Calculated properties

r²SCAN+U+rVV10 run on Mg3Co9Si16O39(CN)F9 (P1) finished: computed smallest valence-to-conduction band separation at the same k-point = 3.35 eV
HSE06 hybrid DFT run on BaZrB2O6 (#11) finished: computed smallest valence-to-conduction band separation at the same k-point = 5.10 eV
r2SCAN meta-GGA run on Sr2TiSiO6 (Fm-3m) finished: computed smallest valence-to-conduction band separation at the same k-point = 2.77 eV
HSE06 hybrid DFT run on W3O5 (#58) finished: computed smallest valence-to-conduction band separation at the same k-point = 0.83 eV, mass density = 10.56 g/cm^3